Calculated properties

F/AlN(0001) at θ = 0.75 F per surface Al, surface Al atom (bonded to 3 N and F; 1.8 Å below the adsorbate-free surface's top heavy atom; one of 2 alike) beside intact adsorbed MeOH, surface concentration Γ = 1.00 nm⁻²; r2SCAN ΔSCF on r2SCAN+rVV10 geometries (remark: its lab check passed, but had no case like this; the slab has an unscreened polarization field; the slab's own field lowers the top's lines by roughly 0.55 eV against the substrate's; its calibration, in a metal, may not carry over; a bond of the surface opens); binding energy Eb of the aluminum 2p3/2 level with respect to the vacuum level of the surface without adsorbates (calibrated to one measured line): 81.05 eV